Calculated properties

wurtzite HgTe in P63mc by SevenNet-l3i5 (machine-learned potential) -> E<sub>f</sub> -0.17 eV atom⁻¹ [lab value: HgTe (F-43m): formation enthalpy -7.6 kcal/mol (298 K)]
Mg<sub>9</sub>Zn<sub>2</sub>CdO<sub>12</sub> in #12 by LAK (remark: doubtful: it includes the strain energy of another functional's geometry) -> E<sub>f</sub> -2.62 eV atom⁻¹
ordered Hf<sub>0.25</sub>Ti<sub>0.75</sub>Si<sub>2</sub> in #38 by PBE -> E<sub>f</sub> -0.55 eV atom⁻¹
ordered MoGe<sub>0.5</sub>Si<sub>1.5</sub> in #38 by SevenNet-0 (machine-learned potential) -> E<sub>f</sub> -0.46 eV atom⁻¹
Fe<sub>7</sub>WNi<sub>2</sub> in #38 by PBEsol -> E<sub>f</sub> 0.03 eV atom⁻¹
ordered Al<sub>0.25</sub>Ga<sub>0.75</sub>Sb in #215 by PBE -> E<sub>f</sub> -0.16 eV atom⁻¹
MnRuO<sub>3</sub> in #161 by PBE -> E<sub>f</sub> -1.19 eV atom⁻¹
Sn<sub>2</sub>CGe in #160 by PET-OMat-S (machine-learned potential) -> E<sub>f</sub> 0.64 eV atom⁻¹
InAlO3 in C2/m by MS2 (remark: doubtful: it includes the strain energy of another functional's geometry) -> E<sub>f</sub> -2.37 eV atom⁻¹
ordered Sn<sub>0.25</sub>Si<sub>0.25</sub>Ge<sub>0.5</sub> in #42 by PBEsol -> E<sub>f</sub> 0.15 eV atom⁻¹
BaFe<sub>2</sub>S<sub>4</sub> in #87 by RPBE (remark: doubtful: it includes the strain energy of another functional's geometry) -> E<sub>f</sub> -0.69 eV atom⁻¹
ordered In<sub>0.5</sub>Al<sub>0.375</sub>Ga<sub>0.125</sub>P<sub>0.5</sub>As<sub>0.5</sub> in #1 by PBEsol -> E<sub>f</sub> -0.32 eV atom⁻¹
ordered ZrSi<sub>0.5</sub>Ge<sub>1.5</sub> in #8 by PBE (remark: doubtful: it includes the strain energy of another functional's geometry) -> E<sub>f</sub> -0.61 eV atom⁻¹
rutile-type CaBr<sub>2</sub> by PBEsol -> E<sub>f</sub> -2.30 eV atom⁻¹ [lab value: CaBr2 (Pnnm): formation enthalpy -682.8 kJ/mol]
HfNbAlC in #164 by PBEsol (remark: doubtful: it includes the strain energy of another functional's geometry) -> E<sub>f</sub> -0.66 eV atom⁻¹
half-Heusler ZrCoBi by r2SCAN -> E<sub>f</sub> -0.43 eV atom⁻¹